Computed values

According to DFT-PBEsol, a (110) slab of TiCuAl2 [P4/mmm] (4.0 Å thick) has a γ_surf of 1.60 J/m2.